monoclinic Ag<sub>4</sub>Zn<sub>2</sub>Ga<sub>5</sub> (space group C2/m)
functional: r2SCAN
absorption cross section per particle volume (C<sub>abs</sub>/V) for a small sphere immersed in water, 400 to 700 nm: 7.0 μm²/μm³
absorption cross section per particle volume (C<sub>abs</sub>/V) for a small sphere immersed in water, 700 to 1350 nm: 1.9 μm²/μm³

V2FeRu (space group P4/mmm)
functional: r2SCAN
absorption cross section per particle volume (C<sub>abs</sub>/V) for a small sphere immersed in water, 400 to 700 nm: 7.3 μm²/μm³
absorption cross section per particle volume (C<sub>abs</sub>/V) for a small sphere immersed in water, 700 to 1350 nm: 4.4 μm²/μm³

tetragonal Mg<sub>2</sub>CuGa<sub>8</sub> (space group P4/mmm)
functional: r2SCAN
absorption cross section per particle volume (C<sub>abs</sub>/V) for a small sphere immersed in water, 400 to 700 nm: 5.1 μm²/μm³
absorption cross section per particle volume (C<sub>abs</sub>/V) for a small sphere immersed in water, 700 to 1350 nm: 1.4 μm²/μm³

orthorhombic NbRu<sub>6</sub>In<sub>5</sub> (space group Cmmm)
functional: r2SCAN
absorption cross section per particle volume (C<sub>abs</sub>/V) for a small sphere immersed in water, 400 to 700 nm: 10 μm²/μm³
absorption cross section per particle volume (C<sub>abs</sub>/V) for a small sphere immersed in water, 700 to 1350 nm: 7.2 μm²/μm³

monoclinic SbTe<sub>5</sub> (space group P2/m)
functional: r2SCAN+rVV10
absorption cross section per particle volume (C<sub>abs</sub>/V) for a small sphere immersed in water, 400 to 700 nm: 8.9 μm²/μm³
absorption cross section per particle volume (C<sub>abs</sub>/V) for a small sphere immersed in water, 700 to 1350 nm: 1.6 μm²/μm³

orthorhombic Mg<sub>8</sub>Ag<sub>2</sub>Al (space group Imm2)
functional: r2SCAN
absorption cross section per particle volume (C<sub>abs</sub>/V) for a small sphere immersed in water, 400 to 700 nm: 7.6 μm²/μm³
absorption cross section per particle volume (C<sub>abs</sub>/V) for a small sphere immersed in water, 700 to 1350 nm: 2.3 μm²/μm³

tetragonal Ti<sub>2</sub>NbRh<sub>3</sub> (space group P4/mmm)
functional: r2SCAN
absorption cross section per particle volume (C<sub>abs</sub>/V) for a small sphere immersed in water, 400 to 700 nm: 11 μm²/μm³
absorption cross section per particle volume (C<sub>abs</sub>/V) for a small sphere immersed in water, 700 to 1350 nm: 4.3 μm²/μm³

orthorhombic Ta<sub>3</sub>Ru<sub>4</sub>Sn (space group Pmmm)
functional: r2SCAN
absorption cross section per particle volume (C<sub>abs</sub>/V) for a small sphere immersed in water, 400 to 700 nm: 7.4 μm²/μm³
absorption cross section per particle volume (C<sub>abs</sub>/V) for a small sphere immersed in water, 700 to 1350 nm: 4.7 μm²/μm³

tetragonal LiFeP (space group P4/nmm)
functional: r2SCAN
absorption cross section per particle volume (C<sub>abs</sub>/V) for a small sphere immersed in water, 400 to 700 nm: 15 μm²/μm³
absorption cross section per particle volume (C<sub>abs</sub>/V) for a small sphere immersed in water, 700 to 1350 nm: 3.5 μm²/μm³

hexagonal Sc<sub>4</sub>GeC<sub>2</sub>Sb (space group P-6m2)
functional: r2SCAN
absorption cross section per particle volume (C<sub>abs</sub>/V) for a small sphere immersed in water, 400 to 700 nm: 19 μm²/μm³
absorption cross section per particle volume (C<sub>abs</sub>/V) for a small sphere immersed in water, 700 to 1350 nm: 5.0 μm²/μm³

orthorhombic Sc<sub>3</sub>HfSi<sub>8</sub> (space group Pmm2)
functional: r2SCAN
absorption cross section per particle volume (C<sub>abs</sub>/V) for a small sphere immersed in water, 400 to 700 nm: 13 μm²/μm³
absorption cross section per particle volume (C<sub>abs</sub>/V) for a small sphere immersed in water, 700 to 1350 nm: 5.3 μm²/μm³

monoclinic SrAu<sub>11</sub>Ge (space group C2/m)
functional: r2SCAN
absorption cross section per particle volume (C<sub>abs</sub>/V) for a small sphere immersed in water, 400 to 700 nm: 24 μm²/μm³
absorption cross section per particle volume (C<sub>abs</sub>/V) for a small sphere immersed in water, 700 to 1350 nm: 3.6 μm²/μm³

hexagonal La<sub>3</sub>Pd<sub>2</sub>CuIn<sub>3</sub> (space group P-62m)
functional: r2SCAN
absorption cross section per particle volume (C<sub>abs</sub>/V) for a small sphere immersed in water, 400 to 700 nm: 18 μm²/μm³
absorption cross section per particle volume (C<sub>abs</sub>/V) for a small sphere immersed in water, 700 to 1350 nm: 5.0 μm²/μm³

orthorhombic TiMoB<sub>2</sub> (space group Pmc2<sub>1</sub>)
functional: r2SCAN
absorption cross section per particle volume (C<sub>abs</sub>/V) for a small sphere immersed in water, 400 to 700 nm: 12 μm²/μm³
absorption cross section per particle volume (C<sub>abs</sub>/V) for a small sphere immersed in water, 700 to 1350 nm: 4.0 μm²/μm³

La2Rh2Au3 (space group C2/m)
functional: r2SCAN
absorption cross section per particle volume (C<sub>abs</sub>/V) for a small sphere immersed in water, 400 to 700 nm: 13 μm²/μm³
absorption cross section per particle volume (C<sub>abs</sub>/V) for a small sphere immersed in water, 700 to 1350 nm: 5.0 μm²/μm³

Rh5CuIn4 (space group P4/mmm)
functional: r2SCAN
absorption cross section per particle volume (C<sub>abs</sub>/V) for a small sphere immersed in water, 400 to 700 nm: 19 μm²/μm³
absorption cross section per particle volume (C<sub>abs</sub>/V) for a small sphere immersed in water, 700 to 1350 nm: 5.9 μm²/μm³

cubic YbNiH<sub>3</sub> (space group Pm-3m)
functional: r2SCAN
absorption cross section per particle volume (C<sub>abs</sub>/V) for a small sphere immersed in water, 400 to 700 nm: 19 μm²/μm³
absorption cross section per particle volume (C<sub>abs</sub>/V) for a small sphere immersed in water, 700 to 1350 nm: 22 μm²/μm³

rhombohedral ordered Mg<sub>1.5</sub>Zn<sub>3.5</sub>Ag (space group R-3m)
functional: r2SCAN
absorption cross section per particle volume (C<sub>abs</sub>/V) for a small sphere immersed in water, 400 to 700 nm: 8.9 μm²/μm³
absorption cross section per particle volume (C<sub>abs</sub>/V) for a small sphere immersed in water, 700 to 1350 nm: 2.2 μm²/μm³

orthorhombic Zr<sub>2</sub>Ru (space group Cmcm)
functional: r2SCAN
absorption cross section per particle volume (C<sub>abs</sub>/V) for a small sphere immersed in water, 400 to 700 nm: 11 μm²/μm³
absorption cross section per particle volume (C<sub>abs</sub>/V) for a small sphere immersed in water, 700 to 1350 nm: 3.7 μm²/μm³

Sc7Au2Te2 (space group Imm2)
functional: r2SCAN
absorption cross section per particle volume (C<sub>abs</sub>/V) for a small sphere immersed in water, 400 to 700 nm: 19 μm²/μm³
absorption cross section per particle volume (C<sub>abs</sub>/V) for a small sphere immersed in water, 700 to 1350 nm: 6.6 μm²/μm³

tetragonal Rh<sub>2</sub>TaAl (space group I4/mmm)
functional: r2SCAN
absorption cross section per particle volume (C<sub>abs</sub>/V) for a small sphere immersed in water, 400 to 700 nm: 8.6 μm²/μm³
absorption cross section per particle volume (C<sub>abs</sub>/V) for a small sphere immersed in water, 700 to 1350 nm: 4.1 μm²/μm³

cubic V<sub>2</sub>MoMn (space group Fm-3m)
functional: r2SCAN
absorption cross section per particle volume (C<sub>abs</sub>/V) for a small sphere immersed in water, 400 to 700 nm: 8.3 μm²/μm³
absorption cross section per particle volume (C<sub>abs</sub>/V) for a small sphere immersed in water, 700 to 1350 nm: 4.5 μm²/μm³

rhombohedral La<sub>8</sub>CSe<sub>4</sub>S<sub>3</sub> (space group R-3m)
functional: r2SCAN+rVV10
absorption cross section per particle volume (C<sub>abs</sub>/V) for a small sphere immersed in water, 400 to 700 nm: 20 μm²/μm³
absorption cross section per particle volume (C<sub>abs</sub>/V) for a small sphere immersed in water, 700 to 1350 nm: 22 μm²/μm³

tetragonal LaPd<sub>6</sub>Al (space group P4/mmm)
functional: r2SCAN
absorption cross section per particle volume (C<sub>abs</sub>/V) for a small sphere immersed in water, 400 to 700 nm: 13 μm²/μm³
absorption cross section per particle volume (C<sub>abs</sub>/V) for a small sphere immersed in water, 700 to 1350 nm: 3.8 μm²/μm³

rhombohedral CaSc<sub>3</sub>Rh<sub>4</sub> (space group R-3m)
functional: r2SCAN
absorption cross section per particle volume (C<sub>abs</sub>/V) for a small sphere immersed in water, 400 to 700 nm: 25 μm²/μm³
absorption cross section per particle volume (C<sub>abs</sub>/V) for a small sphere immersed in water, 700 to 1350 nm: 5.3 μm²/μm³

tetragonal ZrNiAs<sub>2</sub> (space group P4/nmm)
functional: r2SCAN
absorption cross section per particle volume (C<sub>abs</sub>/V) for a small sphere immersed in water, 400 to 700 nm: 14 μm²/μm³
absorption cross section per particle volume (C<sub>abs</sub>/V) for a small sphere immersed in water, 700 to 1350 nm: 4.1 μm²/μm³

Au3Al (space group Immm)
functional: r2SCAN
absorption cross section per particle volume (C<sub>abs</sub>/V) for a small sphere immersed in water, 400 to 700 nm: 19 μm²/μm³
absorption cross section per particle volume (C<sub>abs</sub>/V) for a small sphere immersed in water, 700 to 1350 nm: 3.3 μm²/μm³

Zr2MoPd (space group P4/mmm)
functional: r2SCAN
absorption cross section per particle volume (C<sub>abs</sub>/V) for a small sphere immersed in water, 400 to 700 nm: 12 μm²/μm³
absorption cross section per particle volume (C<sub>abs</sub>/V) for a small sphere immersed in water, 700 to 1350 nm: 4.6 μm²/μm³

orthorhombic LaRh<sub>2</sub>Si (space group Cmcm)
functional: r2SCAN
absorption cross section per particle volume (C<sub>abs</sub>/V) for a small sphere immersed in water, 400 to 700 nm: 14 μm²/μm³
absorption cross section per particle volume (C<sub>abs</sub>/V) for a small sphere immersed in water, 700 to 1350 nm: 4.6 μm²/μm³

CaLa2Rh4Sn3 (space group P-4m2)
functional: r2SCAN
absorption cross section per particle volume (C<sub>abs</sub>/V) for a small sphere immersed in water, 400 to 700 nm: 16 μm²/μm³
absorption cross section per particle volume (C<sub>abs</sub>/V) for a small sphere immersed in water, 700 to 1350 nm: 6.9 μm²/μm³

tetragonal Pd<sub>15</sub>AlSn<sub>4</sub> (space group P4/mmm)
functional: r2SCAN
absorption cross section per particle volume (C<sub>abs</sub>/V) for a small sphere immersed in water, 400 to 700 nm: 13 μm²/μm³
absorption cross section per particle volume (C<sub>abs</sub>/V) for a small sphere immersed in water, 700 to 1350 nm: 2.8 μm²/μm³

cubic LuIr<sub>2</sub> (space group Fd-3m)
functional: r2SCAN
absorption cross section per particle volume (C<sub>abs</sub>/V) for a small sphere immersed in water, 400 to 700 nm: 11 μm²/μm³
absorption cross section per particle volume (C<sub>abs</sub>/V) for a small sphere immersed in water, 700 to 1350 nm: 3.3 μm²/μm³